Computed values

| Compound | Symmetry | Theory | Result |
|---|---|---|---|
| Ni3AgO | Pm-3m | DFT-r2SCAN | ε″ (interband, 3 eV) 12; ε″ (interband, 5 eV) 6.2 |
| FeIr3 | Pm-3m | DFT-r2SCAN | bulk elastic modulus 307 GPa |
| Hf4Zn3Ga | Pmm2 | DFT-r2SCAN | modulus of rigidity (G) 74.6 GPa; Young's modulus 187 GPa; Poisson's ratio 0.25; crystallographic density D_x 11.2 g/cm3; bulk modulus (K) 125 GPa; universal elastic anisotropy index 0.59 |
| Nb5Mo4Zn | P4/mmm | DFT-r2SCAN | hyperbolic bandwidth 0.00 eV; interband ε_2 averaged over 800–2500 nm 58 |